formula  case  functional  remark  result
adatom-reconstructed clean Si(111)-2×2  reaction SiH2Cl2(g) → SiH2Cl* + Cl* (dissociative adsorption; SiH2Cl goes to the Si rest atom and Cl to the Si adatom) at an adatom and the nearest rest atom (bare Si and bare Si), lateral cell area of 1.54 nm²  transition-state theory on r²SCAN+rVV10  this method missed its lab check on barriers  log10 r (r in s⁻¹ per free site), from the gas phase at 1 Torr and 400 °C 1.5; log10 r (r in s⁻¹ per free site), from the gas phase at 1 Torr and 600 °C 1.6; log10 r (r in s⁻¹ per free site), from the gas phase at 1 Torr and 800 °C 1.6; log10 r (r in s⁻¹ per free site), from the gas phase at 1 Torr and 1000 °C 1.7; lg(k/s⁻¹), adsorbed state → TS, at 400 °C 9.6; lg(k/s⁻¹), adsorbed state → TS, at 600 °C 10.0
SiO2(101) surface (α-cristobalite) bearing 4.9 OH/nm² as single silanols  reaction O-AlCl2* + H2O → O-AlCl(OH)* + HCl (co-reactant's ligand exchange; following O-H* + AlCl3 → O-AlCl2* + HCl; the grafted Al is bonded to one O and one OH of the surface), lateral cell area of 1.63 nm²  transition-state theory on ωB97M-V//r²SCAN+rVV10  r2SCAN+rVV10 missed its lab check on barriers; a higher saddle may lie on the way; the products lie above the transition state  log10 r (r in s⁻¹ per free site), from the gas phase at 1 Torr and 200 °C -1.0; log10 r (r in s⁻¹ per free site), from the gas phase at 1 Torr and 300 °C -0.5; log10 r (r in s⁻¹ per free site), from the gas phase at 1 Torr and 400 °C -0.2; lg(k/s⁻¹), adsorbed state → TS, at 100 °C -2.4; lg(k/s⁻¹), adsorbed state → TS, at 200 °C 0.8; lg(k/s⁻¹), adsorbed state → TS, at 300 °C 2.9